{"compound": "NaScAg2Cl6", "space_group": "R3", "system": "(0001)-plane biaxial strain: +0.75%", "method": "HSE", "computed smallest direct gap [eV]": 4.462}
{"compound": "Li2CdI4", "space_group": "P-42m", "method": "rSCAN", "remark": "doubtful: it includes the strain energy of another functional's geometry", "formation energy [eV per atom]": -1.23}
{"compound": "AgAu2Cu5", "space_group": "Cmmm", "method": "r²SCAN", "density [g/cm³]": 12.36, "mean distance to the nearest neighbour [Å]": 2.640, "lattice constant a [Å]": 7.463, "lattice constant b [Å]": 7.733, "lattice constant c [Å]": 3.814, "mean distance from Au to its 12 nearest neighbours [Å]": 2.691}
{"compound": "ordered ZrAuGa0.5Al0.5", "space_group": "P-6m2", "method": "GGA-PBEsol", "elastic constant C33 [GPa]": 143.8, "elastic constant C44 [GPa]": 55.29, "Drude plasma energy (mean over directions) [eV]": 4.293, "Drude plasma energy (in the basal plane) [eV]": 3.043, "Drude plasma energy (along c) [eV]": 6.064, "resistivity times mean free path, ρλ (mean over directions) [10⁻¹⁶ Ω m²]": 10.99}